Experimentally, TiO2 (TiO2(B)) has a band gap of 3.0 eV (n-type). Calculations on TiO2 (Fd-3m) with HSE06 yield a calculated band-gap energy of 4.83 eV.